Crystal	Symmetry	Case	Theory	Result
GaBNP	P3m1, no. 156	-	optB88-vdW	near-Fermi-level density of states (DOS, window half-width ≈ 0.2 eV) 0.155 states/eV per atom; average vF 12.05 10⁵ m/s
ScV2N2Br	P-6m2, no. 187	-	WC	near-Fermi-level density of states (DOS, window half-width ≈ 0.2 eV) 0.691 states/eV per atom
LaRe2SiC	Cmcm, no. 63	-	PW91	near-Fermi-level density of states (DOS, window half-width ≈ 0.2 eV) 0.500 states/eV per atom
Ti4MoN5	R-3m	+1.5% uniaxial strain along [0001]	PBE	near-Fermi-level density of states (DOS, window half-width ≈ 0.2 eV) 0.422 states/eV per atom